Simulation summary

compound	case	functional	remark	log10 θ_eq of the intact molecule at 250 °C, neglecting reactions
amorphous SiO2 with 4.1 OH/nm²	(1-ethyl-1,4-cyclohexadiene)(ethylbenzene)ruthenium adsorbed on a full inhibitor layer of (dimethylamino)trimethylsilane (bound by SiMe3(NMe2) + H* → SiC3H9* + C2H7N; 2.8 per nm²), less one molecule per cell,, at a gas pressure of 10 Pa, in a 1.45 nm² simulation cell	transition-state theory on optB88-vdW//r2SCAN+rVV10	not checked against measurements; one patch of a glass that a learned potential made; the slab has a lower form; with estimated vibrations	-5.0